titanium indium carbide (Ti₆InC) (R3̄) | r2SCAN | C15 -17.3 GPa
CsCuIF (P3m1) | HSE06 | theoretical VBM–CBM gap 3.01 eV
Ca3Au2Si4 (C2/m) | r2SCAN | ε′(633 nm) 6.2 | dielectric loss factor ε″ at 633 nm wavelength 13
ordered Sn₀.₇₅Ge₀.₂₅Se (Pmn2₁) | r²SCAN + SOC | spin splitting of the valence band 35 meV | SOC-induced conduction-band spin splitting 160 meV
Bi12CrO20 (I23) | r²SCAN+U | Bader volume averaged over Bi sites 19.8 Å³ | Bader volume averaged over Cr sites 8.1 Å³ | Bader volume averaged over O sites 14.2 Å³
Cs3RuOF5 (I4mm) | r2SCAN | Ru-site V_zz 6.41 ×10²¹ V/m² | Ru quadrupolar asymmetry parameter η_Q 0.00 | Ru quadrupolar coupling magnitude 71.3 MHz | highest Ru NQR frequency 21.4 MHz | O-site V_zz 4.28 ×10²¹ V/m² | O quadrupolar asymmetry parameter η_Q 0.00
Rb2LiCl3 (Cmcm) | r²SCAN+rVV10 | shortest Li–Cl bond length 2.35 angstrom | shortest Rb–Cl bond length 3.26 angstrom
calcium gold tin germanide (Ca₂Au₄SnGe₃) (P4̄m2) | r2SCAN | R at λ = 450 nm 48 % | R at λ = 550 nm 42 % | R at λ = 633 nm 47 % | R at λ = 650 nm 49 %
niobium copper phosphide (Nb₂CuP) (P2₁/m) | r2SCAN | Bader volume averaged over Nb sites 14.5 Å³ | Bader volume averaged over Cu sites 13.3 Å³ | Bader volume averaged over P sites 16.6 Å³
La6ZnGa5 (Immm) | r2SCAN | modulus of elasticity in shear 29.5 GPa | modulus of elasticity 74.9 GPa | Poisson's coefficient ν 0.27 | calculated density 6.43 g/cc | incompressibility K 54.7 GPa | universal elastic anisotropy index 0.84
Ca4Zn3Ge (R-3m) | r2SCAN (remark: metallic, and in good metals electrons carry most of the heat) | B/G 1.70 | longitudinal wave velocity 4.40 km s⁻¹ | transverse wave speed c_T 2.53 km s⁻¹ | average sound speed v_avg 2.81 km s⁻¹ | Debye temperature 289 K | minimum lattice contribution to the thermal conductivity 0.63 W/m·K
ZrTaRu (Cmcm) | r2SCAN | N(E_F) including spin-orbit coupling 0.40 per eV per atom | cohesive energy including spin-orbit coupling 6.86 eV per atom
hafnium tin sulfide (HfSnS₃) (P2₁/m), 119Sn Mössbauer parameters | r²SCAN+rVV10 | Sn Mössbauer isomer shift with respect to CaSnO₃ or SnO₂ 3.52 mm/s | tin quadrupole splitting Δ -1.23 mm/s | Sn-site V_zz 13.4 ×10²¹ V/m² | Sn quadrupolar asymmetry parameter η_Q 0.82
W5MoAl2 (P-4m2) | r2SCAN | theoretical band gap with SOC 0.00 eV
tungsten manganese boride (W₃MnB₄) (Pmm2) | r²SCAN + SOC | orbital magnetic moment of manganese with spins along the b axis 0.094 μB | m_orb(Mn) for M ∥ a 0.068 μB
intermetallic Ba₃RhAu (P2₁/m) | r2SCAN | color coordinate L* 72 | a* -1 | CIELAB b* (+ yellow, − blue) 2 | C*_ab 3